Simulation summary

formula & case & functional & remark & result \\
\hline
hydroxylated m-HfO2 (-111) with 2.3/nm² terminal OH and 2.3/nm² bridging OH, subsequently modified by adding HCl (0.8/nm²) & recoil ejection of Cl from the surface, PKA: outermost Cl with 1 Cl–Hf bond to the surface, direction: outward normal, cell: 1.31 nm², temperature: 0 K & r2SCAN molecular dynamics & not checked against measurements; it probably comes clear as an ion, and the cost of making it neutral is counted & min. recoil energy required for ejection 6.03 eV; recoil threshold in units of the frozen-atom removal energy 1.10 \\
alpha-cristobalite SiO2 (101) surface carrying 4.9 × 10¹⁴ single silanols/cm² & band of the torsion of OH bonded to Si (mixed with the bend of OH bonded to Si; the higher in wavenumber of 2 such; one mode per cell) at the reacting site after the step Hf-O-H* + SiH(NMe2)3 → Hf-O-SiH(NMe2)2* + HNMe2 (earlier: HfCl4 binds at O-H and loses Cl as HCl, then H2O replaces the grafted group's Cl with OH, releasing HCl (three times)), simulation cell of 1.6 nm² & PBEsol & such values missed their lab check in r2SCAN+rVV10; the product may have lower forms & harmonic normal-mode frequency 920 cm-1 \\